Simulation summary

| Formula | Space group | System | Method | Result |
|---|---|---|---|---|
| Ag2 Cu3 Pt1 | Pmmm | (110) facet, film thickness 8.8 Å | r2SCAN+SOC | workfunction 4.79 eV |
| Si4 Ta3 Ti1 | Cmc21 | - | r2SCAN meta-GGA | formation energy per atom -0.54 eV per atom |